Computed values

* Be$_{15}$VO$_{16}$ in P1, #1: HSE06 calculated band gap 3.1 eV